ordered W0.5Mo0.5Te2 (space group Pmn21), ultrathin sheet, layer number N = 1 by DFT (PBE) => density of electronic states g(E) within roughly 0.2 eV on either side of the Fermi level 0.196 states/eV per atom
GaIn5N6 (space group Pmm2), O on the N site (O_{N}) (site 2 of 4), 1-in-12 replacement by DFT (PBE) => lattice parameter a 3.512 angstrom, b-axis lattice constant 10.60 angstrom, unit cell dimension c 4.975 angstrom, average distance from the dopant site to its 4 nearest neighbors 2.235 angstrom, change in average atomic volume 0.840 %